Simulation summary

[r2SCAN+rVV10] a single Ni adatom at an A step (with a square microfacet) of Pd(111) (remark: this method missed its lab check on metal adatoms; the slab's magnetism may be an artefact): step-foot adsorption energy, E_ads = E(slab+atom) − E(slab) − E(atom) = -4.567 eV
[DFT-PBEsol] single Ir adatom at a close-packed step of Au(100) (remark: the same calculation in r2SCAN+rVV10 missed its lab check on metal adatoms; the adatom is metastable, as it's lower once it enters or rearranges the surface; functionals disagree on its spin): step-foot adsorption energy, E_ads = E(slab+atom) − E(slab) − E(atom) = -5.543 eV
[RPBE] Nb monomer at an A step (square microfacet) on Re(0001) (remark: the same calculation in r2SCAN+rVV10 missed its lab check on metal adatoms): step-foot adsorption energy, E_ads = E(slab+atom) − E(slab) − E(atom) = -6.938 eV
[r2SCAN+rVV10] isolated W(ads) at step B (triangular microfacet) of Zr(0001) (remark: this method missed its lab check on metal adatoms; the adatom is metastable, as it's lower once it enters or rearranges the surface; the slab's magnetism may be an artefact): step-foot adsorption energy, E_ads = E(slab+atom) − E(slab) − E(atom) = -6.660 eV
[DFT-PBEsol] Cu monomer at an A step (square microfacet) on Ti(0001) (remark: the same calculation in r2SCAN+rVV10 missed its lab check on metal adatoms): step-foot adsorption energy, E_ads = E(slab+atom) − E(slab) − E(atom) = -4.359 eV
[RPBE] Mn monomer at an A step (square microfacet) on Rh(111) (remark: the same calculation in r2SCAN+rVV10 missed its lab check on metal adatoms): step-foot adsorption energy, E_ads = E(slab+atom) − E(slab) − E(atom) = -3.879 eV
[r2SCAN+rVV10] a single Ti adatom at a B step (with a triangular microfacet) of Cu(111) (remark: this method missed its lab check on metal adatoms): step-foot adsorption energy, E_ads = E(slab+atom) − E(slab) − E(atom) = -4.259 eV
[r2SCAN+rVV10] single Ta adatom at a close-packed step of Ir(100) (remark: this method missed its lab check on metal adatoms): step-foot adsorption energy, E_ads = E(slab+atom) − E(slab) − E(atom) = -10.036 eV